DFT results

Crystal & Symmetry & System & Theory & Result \\
\hline
BaZnP (110) & C2/m & 11.7 Å film & r2SCAN+SOC & calculated smallest direct gap 0.693 eV \\
Co₂PtNi₂ (001) & C2/m & 12.1 Å film & EAM (force field) & surface energy γ 2.49 J/m² \\